First-principles data

NaIrO3 (Pm-3m) / r²SCAN / net magnetic moment μ: 0.38 μB per atom
HCl (Cmc21) / HSE / calculated bandgap energy: 7.28 eV
Er2AlGe2 (P4/mbm) / PBEsol, at 300 K with vibrations / PBEsol volume at 300 K including vibrational effects: 20.17 Å³ per atom
PtSc6Cl10 (C2/m) / r2SCAN+rVV10 / atomic volume: 22.9 Å³ per atom
CsGeF3 (R3m) / at 0 K, r2SCAN / maximum clamped Pockels coefficient r^S: 2.60 pm/V / maximum clamped electro-optic figure of merit n³r: 10.0 pm/V / maximum clamped EO figure of merit n³r/εr (εr in the field direction): 0.93 pm/V
rutile MgF2 (P42/mnm) / GGA-PBEsol / calculated bandgap energy: 6.89 eV [measured: optical gap = 11.8 eV (single crystal)]
Na5Co2Al3O10 (C2/m) / r2SCAN+rVV10 / lowest zone-center optical phonon frequency: 134 cm^-1 / frequency of the highest optical mode at the Γ point (LO–TO splitting included): 758 cm^-1
Li4AgB2 (P-3m1) / r2SCAN+rVV10 / density: 2.62 g/cm3 / cohesive energy per atom: 3.29 eV per atom / density of states at the Fermi level: 0.245 per eV per atom
NaLaTiO4 (P4/nmm) / r²SCAN / density: 4.91 g/cm3 / energy relative to competing phases: 2 meV/atom / cohesive energy per atom: 6.25 eV per atom
ScBr3 (P-31m) / HSE / calculated bandgap energy: 4.22 eV [measured: ScBr3 (R-3): optical gap = 3.5 eV (p to d band edge, approximate, optical absorption)]
ordered Sn0.5Si0.5O2 (Cmmm) / HSE / calculated bandgap energy: 4.15 eV
RuSi4P4 (P1) / r²SCAN / formation enthalpy: -0.41 eV per atom